DFT results

Formula & Case & Functional & Remark & Initial-state N 1s binding-energy shift (relative to the mean line inside the Al0.25Ga0.75N) [eV] \\
\hline
Si3N4 on the polar faces of Al0.25Ga0.75N & model's only N atom bonded to four Al in the Al0.25Ga0.75N in a stack & PBEsol on HSE06 geometries & atoms' shifts narrowly missed their lab check; one small model of the interface & -0.62 \\